Simulation summary

PBEsol gives N substituting for C (site 3 of 3) in 6H-SiC in P63mc (16.7% N) a lattice parameter a of 3.075 Å, a c-axis length of 14.95 Å, an average distance from the impurity site to the 4 nearest atoms of 1.872 Å and a relative change in volume per atom of -1.449 %.
PBE+D3(BJ) gives ClNZn2 in P3m1 a lattice parameter a of 3.439 Å, a c-axis length of 6.445 Å, a calculated density of 4.533 g/cm^3, a mean nearest-neighbour distance of 2.051 Å and an average spacing between adjacent layers of 6.445 Å.
r²SCAN predicts that MoN3W2 in Amm2 has a lattice parameter a of 2.878 Å, a b lattice parameter of 2.862 Å and a c-axis length of 14.88 Å.
PBE+D3(BJ) gives arsenic replacing sulfur (next to 2 Sn and 1 Ta) in S2Se2SnTa in Pm (1 of 8 replaced) a lattice parameter a of 5.831 Å, a b lattice parameter of 3.579 Å, a c-axis length of 6.637 Å, an average distance from the impurity site to the 3 nearest atoms of 2.690 Å and a relative change in volume per atom of 0.354 %.
PBE predicts that GaAlSbBi in R3m has a lattice parameter a of 4.477 Å, a c-axis length of 21.93 Å, a calculated density of 5.596 g/cm^3, a mean nearest-neighbour distance of 2.722 Å and a smallest interatomic separation of 2.703 Å.
PBEsol predicts that Ta substituting for Sc in B2 ScAl in Pm-3m (1 in 16) has a lattice parameter a of 3.334 Å, an average distance from the impurity site to the 8 nearest atoms of 2.842 Å and a relative change in volume per atom of -1.050 %.
PBE predicts that boron replacing carbon in CMoTi in P3m1 (1 of 9 replaced) has a lattice parameter a of 3.020 Å, a c-axis length of 4.830 Å, an average distance from the impurity site to the 6 nearest atoms of 2.166 Å and a relative change in volume per atom of 0.499 %.
r²SCAN gives stannite CoCu2S4Sn a lattice parameter a of 5.375 Å and a c-axis length of 10.72 Å. In experiments on CoCu2S4Sn (I-42m), a = 5.402 Å (tetragonal).
PBE predicts that magnesium replacing aluminum (4-fold site) in Al2NP in R3m (1 of 14 replaced) has a lattice parameter a of 3.444 Å, a c-axis length of 17.81 Å, an avg. dopant–NN distance of 2.019 Å and a relative change in volume per atom of -0.192 %.
r²SCAN predicts that HfN8Zr7 in C2/m has a lattice parameter a of 11.22 Å, a b lattice parameter of 6.482 Å and a c-axis length of 5.601 Å.
PBE predicts that Co4GeSi3 in R3 has a lattice parameter a of 6.322 Å and a c-axis length of 7.803 Å.
PBEsol gives TaV4Mo in F-43m a lattice parameter a of 6.994 Å.
PBEsol gives O4RuV in Cmmm a lattice parameter a of 6.520 Å, a b lattice parameter of 6.620 Å, a c-axis length of 2.750 Å, a calculated density of 6.045 g/cm^3, a mean nearest-neighbour distance of 1.901 Å and a smallest interatomic separation of 1.888 Å.
LDA predicts that Ge4Si3Sn in P-43m has a lattice parameter a of 5.640 Å.
PBEsol gives silver replacing nickel in B2Fe3Ni in Cmcm (1 of 4 replaced) a lattice parameter a of 7.093 Å, a b lattice parameter of 7.186 Å, a c-axis length of 4.199 Å, an average distance from the impurity site to the 15 nearest atoms of 2.540 Å and a relative change in volume per atom of 3.396 %.
PBE gives Bi substituting for Ge in β-Ge3N4 in P63/m (1 in 12) a lattice parameter a of 8.195 Å, a c-axis length of 3.176 Å, an average distance from the impurity site to the 4 nearest atoms of 2.158 Å and a relative change in volume per atom of 3.752 %.
PBE predicts that arsenic replacing selenium in CLaLi3Se in Cm (1 of 4 replaced) has a lattice parameter a of 7.026 Å, a b lattice parameter of 4.043 Å, a c-axis length of 6.773 Å, an average distance from the impurity site to the 7 nearest atoms of 2.613 Å and a relative change in volume per atom of 0.181 %.
r²SCAN predicts that Cl substituting for O in RuO2 in P42/mnm (1 in 16) has a lattice parameter a of 4.555 Å, a c-axis length of 3.140 Å, an average distance from the impurity site to the 3 nearest atoms of 2.217 Å and a relative change in volume per atom of 4.057 %.
PBE+D3(BJ) predicts that phosphorus replacing sulfur (2-fold site) in S3Sb2 in Pnma (doped with 8.33% phosphorus) has a lattice parameter a of 11.29 Å, a b lattice parameter of 3.835 Å, a c-axis length of 10.70 Å, an average distance from the impurity site to the 2 nearest atoms of 2.605 Å and a relative change in volume per atom of -1.125 %.
PBE gives a (110) film of AlAs (about 12 Å thick) a lattice parameter a of 4.056 Å, a b lattice parameter of 5.736 Å, a mean nearest-neighbour distance of 2.464 Å and a height difference Δz between the highest and lowest atoms of 10.60 Å.
r²SCAN gives Ga3InN4 in P63mc a lattice parameter a of 6.547 Å and a c-axis length of 5.317 Å.
r2SCAN+rVV10 gives BiGeScTe4 in R3m a lattice parameter a of 4.240 Å and a c-axis length of 41.37 Å.
PBEsol predicts that aluminum replacing gallium in AsGaInSb in Pmm2 (1 of 8 replaced) has a lattice parameter a of 4.283 Å, a b lattice parameter of 4.325 Å, a c-axis length of 6.134 Å, an average distance from the impurity site to the 4 nearest atoms of 2.586 Å and a relative change in volume per atom of 0.221 %.
PBE+D3(BJ) predicts that Hf2S6Zr in P-3m1 has a lattice parameter a of 3.615 Å and a c-axis length of 17.22 Å.
PBEsol gives selenium replacing iodine in ILi in P63mc (1 of 18 replaced) a lattice parameter a of 4.530 Å, a c-axis length of 7.140 Å, an average distance from the impurity site to the 4 nearest atoms of 2.598 Å and a relative change in volume per atom of -1.470 %.
PBE gives aluminum replacing silicon (5-fold site) in Hg2Si2Sr in Imm2 ((001) biaxial strain ε∥ = -1.2% (ordered-cell indexing), 7.14% Al) a lattice parameter a of 4.013 Å, a b lattice parameter of 5.168 Å, a c-axis length of 11.42 Å, an average distance from the impurity site to the 5 nearest atoms of 2.637 Å and a relative change in volume per atom of 0.663 %.
r2SCAN+D3(BJ) gives substitutional bismuth in trigonal Se (doped with 5.56% bismuth) a lattice parameter a of 4.282 Å, a c-axis length of 5.130 Å, an average distance from the impurity site to the 2 nearest atoms of 2.723 Å and a relative change in volume per atom of -0.703 %.
r²SCAN predicts that hydrogen replacing oxygen (site 3 of 4) in LiO4Ti2 in Imm2 (1 of 20 replaced) has a lattice parameter a of 3.824 Å, a b lattice parameter of 4.046 Å, a c-axis length of 8.974 Å, an average distance from the impurity site to the 5 nearest atoms of 2.078 Å and a relative change in volume per atom of 0.193 %.
r²SCAN gives hafnium replacing lanthanum in LaO3Y in P-3m1 (1 of 6 replaced) a lattice parameter a of 3.755 Å, a c-axis length of 11.91 Å, an average distance from the impurity site to the 7 nearest atoms of 2.230 Å and a relative change in volume per atom of -2.828 %.
PBE gives hydrogen replacing oxygen in CIn2O in P3m1 (1 of 9 replaced) a lattice parameter a of 3.725 Å, a c-axis length of 5.692 Å, an average distance from the impurity site to the 4 nearest atoms of 2.399 Å and a relative change in volume per atom of 0.400 %.
PBE gives lead replacing titanium in a sheet of Cl3Ti (1 of 8 replaced) a lattice parameter a of 6.294 Å, a height difference Δz between the highest and lowest atoms of 2.946 Å, an average distance from the impurity site to the 6 nearest atoms of 2.838 Å and a per-atom area change ΔA/A0 of 6.820 %.
r²SCAN gives lithium replacing copper in As2Cu2Sr in I4/mmm (1 of 10 replaced) a lattice parameter a of 4.211 Å, a c-axis length of 10.76 Å, an average distance from the impurity site to the 4 nearest atoms of 2.533 Å and a relative change in volume per atom of 0.406 %.